Compound  Space group  Method  Remark  Electron band mass [m_0]
KB<sub>3</sub>S<sub>5</sub>  P1  r²SCAN+D3(BJ)  -  1.02
Y2ScInN4  I4/mmm  AM05  -  0.12
triclinic Ag2Ga2SeSTe2  P1, #1  mBJ  -  0.17
B<sub>3</sub>PAsSb  Cm  r²SCAN  -  0.29
Zr<sub>2</sub>SnS<sub>2</sub>Se<sub>4</sub>  P3m1  r²SCAN+D3(BJ)  -  0.47
AsSeI  P3m1  r²SCAN+D3(BJ)  doubtful  0.29
RaCd<sub>2</sub>As<sub>2</sub>  P-3m1  HSE  -  0.05
Li2SnGeS4  Cm  r²SCAN  -  0.51